crystal, symmetry, method, energy above hull [meV/atom], cohesive energy [eV/atom], density [g/cm³]
monoclinic CeCl6K2, C2/m, r²SCAN+rVV10, 13, 3.89, 2.69
trigonal B6BaF2O24Si3Y6, P3m1, r2SCAN, 0.0, 6.88, 4.48